## α-cristobalite SiO2(101) with 4.9 single silanols per nm², band of the O-H stretch of hydrogen-bonded OH bonded to Si (the lower in wavenumber of 2 such; one mode per cell) at the reacting site after the step O-H* + SiMe3(OEt) → O-SiMe2(OEt)* + CH4, 1.6 nm² cell
DFT (PBEsol) results
remark: such values missed their lab check in r2SCAN+rVV10; the product may have lower forms
ω_harm: 3219 cm^-1